a C14 Laves phase Cd2Ca(10-10) slab (5.1 Å thick layer) was studied in DFT-r2SCAN, where its calculated band gap equals 0.00 eV. Within DFT-HSE06, an Ac2CsF7(1 0 0) slab in No. 65 (11.6 Å thick layer) is found to have a calculated band gap of 7.45 eV. BiInS in No. 12 was studied in r²SCAN+D3(BJ)+SOC, where its calculated band gap equals 0.25 eV. Within DFT-HSE06, MoSnPtS6 in No. 149 is found to have a calculated band gap of 0.38 eV. AgBS2 in No. 122 was studied in DFT-PBEsol, where its calculated band gap equals 1.82 eV. Within DFT-HSE06, the (101) surface of Hf4NiAl in P4/mcc (6.1 Å film) is found to have a calculated band gap of 0.00 eV. Within DFT-PBEsol, a Nb3TiC2P2(11-20) slab in No. 156 (6.5 Å thick layer) is found to have a calculated band gap of 0.00 eV. BiSnAu in No. 156 was studied in DFT-HSE06, where its calculated band gap equals 0.00 eV.